DFT results

Task: estimate the DFT-HSE06 result for Ti6RuRh (I4/mmm) (remark: without LO-TO splitting).
Answer: top zone-centre optical mode 307 cm-1

Task: estimate the PBEsol+U+SOC result for intermetallic CaMg2Au2 (I4/mmm, #139).
Answer: density of states within about 0.2 eV of the Fermi energy 0.423 states/eV per atom

Task: estimate the DFT-PBEsol result for SnGeSi4C4 (Cm, #8) (-3.6% biaxial strain in the (010) plane, other dimensions held).
Answer: density of states within about 0.2 eV of the Fermi energy 0.076 states/eV per atom, E_strained − E_unstrained 48.98 meV atom⁻¹ and average in-plane stress (tensile positive) -17.86 GPa

Q: What does DFT-r2SCAN give for intermetallic Fe2Co4Pd (R3m, #160)?
A: The calculated E_gap is 0.00 eV.

Q: What does DFT-PBEsol give for PbB2HfO6 (R-3, #148)?
A: The me* is 0.68 m_e.

Task: estimate the MACE-MPA-0 (machine-learned potential) result for CoCu3Al4 (Cmmm).
Answer: formation energy -0.30 eV/atom

Q: What does WC give for lithium yttrium arsenide (Li3YAs2) (P-3m1, #164) (on the lattice of Li3AcAs2)?
A: The calculated lowest direct bandgap is 1.216 eV.

Q: What does OFR2 give for Mo5Al2C2N (R-3m) (on the lattice of Ti5Al2C2N)?
A: The density of states within about 0.2 eV of the Fermi energy is 0.780 states/eV per atom.

Task: estimate the SCAN+rVV10 result for Ga3AlPAs3 (P3m1, #156) (+1% biaxial strain in the (10-10) plane).
Answer: directionally averaged hole effective mass (harmonic mean) 0.173 m_e

Task: estimate the DFT-PBEsol result for CdS (P3m1).
Answer: directionally averaged hole effective mass (harmonic mean) 0.322 m_e
In experiments on CdS (phase not stated), the hole mass is 0.8 m_e (weighted average).

Q: What does PET-OMAD-S (machine-learned potential) give for intermetallic TiCu5 (F-43m, #216) (+0.5% uniaxial strain along [110])?
A: The E_strained − E_unstrained is 0.198 meV atom⁻¹ and the applied uniaxial stress (σ > 0 for tension) is 1.001 GPa.

Q: What does PET-OMat-S (machine-learned potential) give for FeCo3 (Pmmn)?
A: The incompressibility is 142 GPa.